Relaxed structures from a DFT study of interstitial O at the Σ3 (111)[1-10] symmetric tilt grain boundary in CsCl-type RuAl

They can include metastable forms and reference structures, such as a clean host or a free molecule. Learned potentials proposed many of the starting structures, and made any amorphous part.

A slab (56 Al, 1 O and 56 Ru atoms, net moment 4.6 μB), relaxed in r2SCAN with the first 20 atoms held:
113
Lattice="8.4373 0 0 4.2186 7.3069 0 0 0 36.33" pbc="T T F"
Al 2.105 2.441 15.773
Al 6.323 2.441 15.773
Al 4.214 6.095 15.773
Al 8.433 6.095 15.773
Ru 2.105 0.006 16.574
Ru 6.323 0.006 16.574
Ru 4.214 3.659 16.574
Ru 8.433 3.659 16.574
Al 4.214 1.224 17.731
Al 8.433 1.224 17.731
Al 6.323 4.877 17.731
Al 10.542 4.877 17.731
Ru 2.105 0.006 18.892
Ru 6.323 0.006 18.892
Ru 4.214 3.659 18.892
Ru 8.433 3.659 18.892
Al 2.105 2.441 19.678
Al 6.323 2.441 19.678
Al 4.214 6.095 19.678
Al 8.433 6.095 19.678
O 9.06 1.832 5.45
Al 2.305 2.285 5.725
Ru 4.203 3.625 6.436
Ru 10.478 7.275 6.485
Ru 8.335 3.612 6.563
Al 8.567 1.069 7.042
Al 10.545 4.799 7.199
Al 6.249 5.003 7.184
Ru 4.255 1.222 7.298
Ru 6.428 2.438 7.831
Ru 8.457 6.068 7.929
Ru 4.132 6.084 7.985
Ru 2.095 2.446 8.176
Al 6.307 7.267 8.822
Al 4.242 3.666 8.935
Al 6.329 0.023 8.968
Al 8.44 3.688 9.027
Ru 8.452 1.223 9.7
Ru 6.323 4.874 9.728
Ru 4.19 1.209 9.771
Ru 10.551 4.896 9.792
Al 6.345 2.444 10.608
Al 4.233 6.11 10.63
Al 8.426 6.069 10.624
Al 2.085 2.458 10.71
Ru 2.133 0.013 11.436
Ru 6.297 0.018 11.472
Ru 4.218 3.643 11.463
Ru 8.422 3.662 11.509
Al 8.434 1.214 12.348
Al 4.21 1.23 12.444
Al 6.314 4.882 12.365
Al 10.546 4.878 12.391
Ru 6.329 2.442 13.236
Ru 4.215 6.099 13.23
Ru 8.431 6.092 13.243
Ru 2.095 2.442 13.259
Al 2.1 0.002 13.963
Al 6.326 0.007 13.977
Al 4.217 3.663 13.972
Al 8.427 3.66 13.994
Ru 4.214 1.224 15.118
Ru 8.432 1.219 15.109
Ru 6.32 4.88 15.106
Ru 10.546 4.879 15.112
Ru 4.214 1.224 20.355
Ru 8.433 1.224 20.355
Ru 6.323 4.878 20.354
Ru 10.542 4.878 20.355
Al 2.105 0.005 21.484
Al 6.323 0.005 21.484
Al 4.214 3.659 21.484
Al 8.433 3.659 21.483
Ru 2.105 2.442 22.214
Ru 6.323 2.442 22.214
Ru 4.214 6.095 22.214
Ru 8.433 6.095 22.214
Al 4.214 1.224 23.081
Al 8.433 1.224 23.081
Al 6.323 4.877 23.08
Al 10.542 4.877 23.081
Ru 2.105 0.006 23.981
Ru 6.323 0.006 23.981
Ru 4.214 3.659 23.981
Ru 8.433 3.659 23.98
Al 2.105 2.441 24.809
Al 6.323 2.441 24.809
Al 4.214 6.095 24.809
Al 8.433 6.094 24.809
Ru 4.214 1.222 25.696
Ru 8.433 1.222 25.696
Ru 6.323 4.876 25.696
Ru 10.542 4.876 25.696
Al 2.105 0.004 26.571
Al 6.323 0.004 26.571
Al 4.214 3.658 26.571
Al 8.433 3.658 26.571
Ru 2.105 2.44 27.387
Ru 6.323 2.44 27.387
Ru 4.214 6.093 27.387
Ru 8.433 6.093 27.387
Al 4.214 1.222 28.251
Al 8.433 1.222 28.251
Al 6.323 4.876 28.251
Al 10.542 4.876 28.251
Ru 2.105 0.004 29.178
Ru 6.323 0.004 29.178
Ru 4.214 3.658 29.178
Ru 8.433 3.658 29.178
Al 2.105 2.438 29.837
Al 6.323 2.438 29.837
Al 4.214 6.092 29.837
Al 8.432 6.092 29.837

A slab (56 Al and 56 Ru atoms, net moment 3.9 μB), relaxed in r2SCAN with the first 20 atoms held:
112
Lattice="8.4373 0 0 4.2186 7.3069 0 0 0 36.33" pbc="T T F"
Al 2.105 2.441 15.773
Al 6.323 2.441 15.773
Al 4.214 6.095 15.773
Al 8.433 6.095 15.773
Ru 2.105 0.006 16.574
Ru 6.323 0.006 16.574
Ru 4.214 3.659 16.574
Ru 8.433 3.659 16.574
Al 4.214 1.224 17.731
Al 8.433 1.224 17.731
Al 6.323 4.877 17.731
Al 10.542 4.877 17.731
Ru 2.105 0.006 18.892
Ru 6.323 0.006 18.892
Ru 4.214 3.659 18.892
Ru 8.433 3.659 18.892
Al 2.105 2.441 19.678
Al 6.323 2.441 19.678
Al 4.214 6.095 19.678
Al 8.433 6.095 19.678
Al 2.128 2.538 5.704
Ru 4.215 3.647 6.43
Ru 6.329 0.039 6.495
Ru 8.417 3.606 6.485
Al 8.507 1.216 7.226
Al 10.524 4.839 7.19
Al 6.299 4.941 7.208
Ru 4.19 1.216 7.261
Ru 6.319 2.405 7.899
Ru 8.455 6.102 7.929
Ru 4.137 6.087 7.952
Ru 2.114 2.429 8.142
Al 6.296 7.267 8.841
Al 4.239 3.671 8.939
Al 6.328 0.012 8.975
Al 8.42 3.659 8.977
Ru 6.327 4.88 9.735
Ru 4.197 1.207 9.762
Ru 8.446 1.215 9.76
Ru 10.546 4.886 9.775
Al 6.334 2.448 10.614
Al 4.227 6.095 10.623
Al 8.43 6.07 10.622
Al 2.095 2.456 10.694
Ru 2.13 0.013 11.442
Ru 6.301 0.015 11.477
Ru 4.217 3.644 11.469
Ru 8.427 3.66 11.493
Al 4.211 1.227 12.437
Al 8.435 1.218 12.378
Al 6.32 4.882 12.367
Al 10.543 4.877 12.382
Ru 6.326 2.443 13.238
Ru 4.215 6.096 13.232
Ru 8.431 6.091 13.244
Ru 2.1 2.442 13.257
Al 2.102 0.002 13.965
Al 6.325 0.006 13.979
Al 4.217 3.664 13.975
Al 8.428 3.66 13.986
Ru 4.213 1.223 15.117
Ru 8.433 1.222 15.11
Ru 6.321 4.88 15.106
Ru 10.544 4.879 15.11
Ru 4.214 1.224 20.355
Ru 8.433 1.224 20.355
Ru 6.323 4.878 20.354
Ru 10.542 4.878 20.354
Al 2.105 0.005 21.484
Al 6.323 0.005 21.484
Al 4.214 3.659 21.484
Al 8.433 3.659 21.483
Ru 2.104 2.441 22.214
Ru 6.323 2.441 22.214
Ru 4.214 6.095 22.214
Ru 8.433 6.095 22.214
Al 4.214 1.224 23.081
Al 8.433 1.224 23.081
Al 6.323 4.877 23.08
Al 10.542 4.877 23.08
Ru 2.105 0.006 23.981
Ru 6.323 0.006 23.981
Ru 4.214 3.659 23.981
Ru 8.433 3.659 23.98
Al 2.105 2.441 24.809
Al 6.323 2.441 24.809
Al 4.214 6.094 24.809
Al 8.433 6.094 24.809
Ru 4.214 1.222 25.696
Ru 8.433 1.222 25.696
Ru 6.323 4.876 25.696
Ru 10.542 4.876 25.696
Al 2.105 0.004 26.571
Al 6.323 0.004 26.571
Al 4.214 3.658 26.571
Al 8.433 3.658 26.571
Ru 2.105 2.439 27.387
Ru 6.323 2.439 27.387
Ru 4.214 6.093 27.387
Ru 8.433 6.093 27.387
Al 4.214 1.222 28.251
Al 8.433 1.222 28.251
Al 6.323 4.876 28.251
Al 10.542 4.876 28.251
Ru 2.105 0.004 29.178
Ru 6.323 0.004 29.178
Ru 4.214 3.657 29.178
Ru 8.433 3.658 29.178
Al 2.105 2.438 29.837
Al 6.323 2.438 29.837
Al 4.214 6.091 29.837
Al 8.432 6.091 29.837
